GGA-PBEsol run on NiAgIn [P6_3/mmc] finished: calculated E_g = 0.0 eV
HSE run on Pb2ZrGeN4 [Cm], at 20 GPa finished: calculated E_g = 1.9 eV
GGA-PBE run on Sc2O3 [R-3c] finished: calculated E_g = 4.3 eV; vs experimental value: Sc2O3 (Ia-3): band gap 6.0 eV (approximate)
GW (G0W0 from PBE) run on MgZnSe2 [P3m1], +1.6% (0001) biaxial strain finished: calculated E_g = 2.7 eV